According to LDA (VWN), orthorhombic MgMnF₄ (Cmmm) (+3% axial strain in the [010] direction) has a maximum local spin moment of 4.411 μB.
At the PW91 level, Na2FeO3 (Cmc21) (+0.5% biaxial strain in the (001) plane) shows a maximum local spin moment of 2.654 μB.
At the DFT-PBEsol level, cubic BaPbFeBiO₆ (F4̄3m) (collinear AFM, moments changing sign from one (001) plane to the next) shows a maximum local spin moment of 2.651 μB and an energy difference E − E(FM start) of -43.00 meV per Fe atom.
At the DFT-r2SCAN level, orthorhombic RbMgCoF₆ (Imma) shows a maximum local spin moment of 3.230 μB.